Within PET-OMat-S (machine-learned potential), half-Heusler CuMgBi [F-43m] is found to have a lowest Γ-point phonon frequency excluding acoustic modes (imaginary reported as negative) of 134.6 cm^-1.
Within r2SCAN meta-GGA, ScGaAlN3 [I4mm] (at 2.5 GPa) is found to have a lowest Γ-point phonon frequency excluding acoustic modes (imaginary reported as negative) of 134.0 cm^-1, a mean κ_lat (T = 300 K) of 5.769 W/m·K, a lattice contribution to the thermal conductivity normal to the c axis at 300 K of 6.612 W/m·K, a κ_L,c(300 K) of 4.082 W/m·K and a Tr(κ_L)/3 at 300 K with zero isotopic mass variance of 5.777 W/m·K.
Within PET-MAD-S 1.6 (machine-learned potential), 4H-Ge [#194] (+2.4% biaxial strain in the (11-20) plane) is found to have a lowest Γ-point phonon frequency excluding acoustic modes (imaginary reported as negative) of 48.58 cm^-1.
3R-NbSe₂ (+1% biaxial strain in the (0001) plane) was studied in r²SCAN+D3(BJ), where its lowest Γ-point phonon frequency excluding acoustic modes (imaginary reported as negative) equals 132.2 cm^-1.
tetragonal Al₃NAs₂ [#119] (+4.5% biaxial strain in the (001) plane) was studied in DFT (PBEsol), where its lowest Γ-point phonon frequency excluding acoustic modes (imaginary reported as negative) equals 85.07 cm^-1, its mean κ_lat (T = 300 K) equals 11.03 W/m·K, its lattice contribution to the thermal conductivity normal to the c axis at 300 K equals 12.86 W/m·K and its Tr(κ_L)/3 at 300 K with zero isotopic mass variance equals 11.03 W/m·K.
Within DFT (PBEsol), InGa2Al [Pmmm] is found to have a lowest Γ-point phonon frequency excluding acoustic modes (imaginary reported as negative) of 12.15 cm^-1.
In2AlGaAs2Sb2 [Pm] was studied in optB88-vdW, where its lowest Γ-point phonon frequency excluding acoustic modes (imaginary reported as negative) equals 36.01 cm^-1.
Within r2SCAN meta-GGA, rhombohedral PdMnO₂ [#166] (on the lattice of PdCoO2) is found to have a lowest Γ-point phonon frequency excluding acoustic modes (imaginary reported as negative) of 130.9 cm^-1.